DFT results

[DFT (PBEsol)] monoclinic Ti3Co2Al2 [C2/m, No. 12], +1.5% biaxial strain in the (001) plane, other dimensions held: calculated E_g = 0.00 eV
[GW (G₀W₀@PBE)] zinc-blende Si0.5Ge0.5, +2.4% biaxial strain in the (110) plane, other dimensions held: calculated direct gap E_g,dir = 1.469 eV
[PBE+U] K4MnSi2O7 [P-1]: cell volume per atom = 17.8 Å^3/atom
[DFT (PBEsol)] cubic perovskite KNbO3, -0.8% uniaxial strain along [111]: calculated E_g = 1.46 eV